Simulation summary

Task: estimate the r2SCAN result for CdZrF₆ (P3̄1c, #163) (ε_biax = -1.5% in the (0001) plane, all other strains zero).
Answer: calculated band gap 6.57 eV

Q: What does r2SCAN give for Cr₃FeCo₄ (I4/mmm, #139) (remark: doubtful)?
A: The magnetic moment is 0.00 μB per atom.

Q: What does PET-MAD-S 1.6 (machine-learned potential) give for ScRu₂As₂ (I4/mmm, #139) (remark: without LO-TO splitting)?
A: The highest zone-center phonon is 304 cm⁻¹.

Task: estimate the SG4 result for Cs₈AgAuBr₆ (Immm, #71) (remark: doubtful: it includes the strain energy of another functional's geometry).
Answer: formation energy -1.31 eV per atom